## Na2W2O7 (P-1)
r²SCAN+rVV10 results
formation energy: -2.36 eV per atom
experimental value: Na2W2O7 (Cmce): formation enthalpy = -2485 kJ/mol

## Gd2Mo2O7 (I41/a)
r²SCAN+U results
formation energy: -2.91 eV per atom

## alpha-Bi2O5Se
hybrid DFT (HSE06) results
formation energy: -1.06 eV per atom
experimental value: formation enthalpy = -959.49 kJ/mol, or -1.2431 eV/atom (298.15 K, solution reaction calorimetry)

## hexagonal Mg-Au-Ga compound MgAu2Ga2 (P6_3/mmc)
DFT (r2SCAN) results
formation energy: -0.36 eV per atom